Calculated properties

L12 Mn3Ge (Pm-3m), dilute Al solute by r²SCAN (remark: it replaces Ge) => heat of solution ΔH_sol at the solubility limit 0.06 eV, volume change ΔV 0.6 Å³ per solute atom
tau-manganese aluminum, dilute-limit Cu incorporation by r²SCAN (remark: it replaces Mn) => heat of solution ΔH_sol at the solubility limit 0.19 eV, volume change ΔV -2.2 Å³ per solute atom
CrB-type tantalum monoboride, dilute-limit Si incorporation by r²SCAN (remark: it replaces B) => heat of solution ΔH_sol at the solubility limit 1.25 eV, volume change ΔV 7.7 Å³ per solute atom
B20 MnSi (P213), dilute As solute by r²SCAN (remark: it replaces Si) => heat of solution ΔH_sol at the solubility limit 1.00 eV, volume change ΔV 2.2 Å³ per solute atom, μ_solute -0.1 μ_B
Ru9Zn7Sb8 (Fm-3m), dilute Si solute by r²SCAN (remark: it replaces Zn) => heat of solution ΔH_sol at the solubility limit -0.19 eV, volume change ΔV -1.6 Å³ per solute atom
B2 ruthenium monoaluminide, dilute-limit Co incorporation by r²SCAN (remark: it replaces Ru) => heat of solution ΔH_sol at the solubility limit 0.15 eV, volume change ΔV -3.3 Å³ per solute atom
LaFe9Si4 (I4/mcm), dilute S solute by r²SCAN (remark: it replaces Si) => heat of solution ΔH_sol at the solubility limit 3.35 eV, volume change ΔV 2.7 Å³ per solute atom
tetragonal WSi2 (I4/mmm), dilute P solute by r²SCAN (remark: it replaces Si) => heat of solution ΔH_sol at the solubility limit 0.68 eV, volume change ΔV -0.5 Å³ per solute atom
ZrCuSiP (P4/nmm, No. 129), dilute B(P) by r²SCAN => heat of solution ΔH_sol at the solubility limit 1.67 eV, volume change ΔV -7.5 Å³ per solute atom
molybdenum hemicarbide (P-31m, No. 162), dilute N(C) by r²SCAN => heat of solution ΔH_sol at the solubility limit 0.48 eV, volume change ΔV -0.8 Å³ per solute atom
inverse perovskite Ti3AlN, dilute-limit Co incorporation by r²SCAN (remark: it replaces Al) => heat of solution ΔH_sol at the solubility limit 0.37 eV, volume change ΔV -3.5 Å³ per solute atom, μ_solute 1.8 μ_B
ZrMn6Ge6 (P6/mmm, No. 191), dilute-limit Sb incorporation by r²SCAN (remark: it replaces Ge) => heat of solution ΔH_sol at the solubility limit 0.46 eV, volume change ΔV 7.0 Å³ per solute atom, μ_solute 0.1 μ_B
Cr6CN2 (P-31m, No. 162), dilute Nb(Cr) by r²SCAN => heat of solution ΔH_sol at the solubility limit 0.97 eV, volume change ΔV 5.3 Å³ per solute atom
Ti3NbN4 (Pm-3m, No. 221), dilute-limit Si incorporation by r²SCAN (remark: it replaces Nb) => heat of solution ΔH_sol at the solubility limit 1.66 eV, volume change ΔV -6.8 Å³ per solute atom
CsCl-type ruthenium monosilicide, dilute-limit Al incorporation by r²SCAN (remark: it replaces Si) => heat of solution ΔH_sol at the solubility limit -0.16 eV, volume change ΔV 0.4 Å³ per solute atom
dipalladium silicide (P-62m, No. 189), dilute-limit Ge incorporation by r²SCAN (remark: it replaces Si) => heat of solution ΔH_sol at the solubility limit 0.03 eV, volume change ΔV 2.9 Å³ per solute atom
TiW7 (Im-3m), dilute Cu solute by r²SCAN (remark: it replaces W) => heat of solution ΔH_sol at the solubility limit 1.67 eV, volume change ΔV -2.4 Å³ per solute atom
anti-CdI2-type ditantalum carbide, dilute Nb(Ta) by r²SCAN => heat of solution ΔH_sol at the solubility limit 0.01 eV, volume change ΔV 0.2 Å³ per solute atom
C54 titanium disilicide, dilute-limit Al incorporation by r²SCAN (remark: it replaces Si) => heat of solution ΔH_sol at the solubility limit 0.71 eV, volume change ΔV 3.6 Å³ per solute atom
MnCu3 (Pm-3m), dilute Fe solute by r²SCAN (remark: it replaces Cu) => heat of solution ΔH_sol at the solubility limit 0.37 eV, volume change ΔV -0.4 Å³ per solute atom, μ_solute 2.8 μ_B
La5Ru3Al2 (I213, No. 199), dilute-limit Mn incorporation by r²SCAN (remark: it replaces Al) => heat of solution ΔH_sol at the solubility limit 0.16 eV, volume change ΔV 0.2 Å³ per solute atom, μ_solute 4.1 μ_B
LiMg2Ga (Fm-3m), dilute Au solute by r²SCAN (remark: it replaces Ga) => heat of solution ΔH_sol at the solubility limit -0.33 eV, volume change ΔV -4.0 Å³ per solute atom, binding energy E_b of the most strongly bound adjacent solute–vacancy pair -0.05 eV
Mo2RuB2 (Pnnm, No. 58), dilute-limit Cu incorporation by r²SCAN (remark: it replaces Ru) => heat of solution ΔH_sol at the solubility limit 0.66 eV, volume change ΔV -1.5 Å³ per solute atom
BaMg2Ge2 (I4/mmm, No. 139), dilute-limit As incorporation by r²SCAN (remark: it replaces Ge) => heat of solution ΔH_sol at the solubility limit 0.62 eV, volume change ΔV 4.6 Å³ per solute atom
PdTe2 (P-3m1), dilute Mn solute by r2SCAN+rVV10 (remark: it replaces Pd) => heat of solution ΔH_sol at the solubility limit 0.23 eV, volume change ΔV -0.1 Å³ per solute atom, μ_solute 3.8 μ_B
Y3Cu4Ge4 (Immm, No. 71), dilute-limit Zr incorporation by r²SCAN (remark: it replaces Y) => heat of solution ΔH_sol at the solubility limit 0.09 eV, volume change ΔV -7.5 Å³ per solute atom
MnCoGe (Pnma), dilute Sn solute by r²SCAN (remark: it replaces Ge) => heat of solution ΔH_sol at the solubility limit 1.19 eV, volume change ΔV 8.0 Å³ per solute atom
TiGeSi (C2/c, No. 15), dilute-limit Ga incorporation by r²SCAN (remark: it replaces Si) => heat of solution ΔH_sol at the solubility limit 0.04 eV, volume change ΔV 3.6 Å³ per solute atom
orthorhombic monostrontium ruthenate, dilute-limit W incorporation by r²SCAN (remark: it replaces Ru) => heat of solution ΔH_sol at the solubility limit 0.66 eV, volume change ΔV 2.9 Å³ per solute atom
ordered NiGe0.25Si0.75 (P21/m, No. 11), dilute-limit P incorporation by r²SCAN (remark: it replaces Ge) => heat of solution ΔH_sol at the solubility limit 0.00 eV, volume change ΔV -2.9 Å³ per solute atom
Ti3W (Fm-3m), dilute Al solute by r²SCAN (remark: it replaces W) => heat of solution ΔH_sol at the solubility limit -0.37 eV, volume change ΔV 4.3 Å³ per solute atom
tungsten digermanide (I4/mmm, No. 139), dilute-limit Ga incorporation by r²SCAN (remark: it replaces Ge) => heat of solution ΔH_sol at the solubility limit -0.25 eV, volume change ΔV -0.1 Å³ per solute atom